First-principles data

1. amorphous ternary oxide containing indium and zinc in a mole ratio of 1 to 1, O atom (bonded to 3 In and 1 Zn; 2.87 Å from the defect) at an O vacancy holding one H (charge -1; as H on metal; the missing O was bonded to 3 In; nearest metals In at 2.1 Å, In at 2.2 Å, In at 2.3 Å, Zn at 3.1 Å and Zn at 3.2 Å): DFT (r2SCAN) (remark: such values missed their lab check; a learned potential made the glass; it may ionize in a larger cell; metals trap two of the electrons, and in HSE06 such forms are almost never as stable as charge +1; the sign means little, as η is near 1) ¹⁷O quadrupolar coupling constant C_Q 2.14 MHz, η_Q 0.90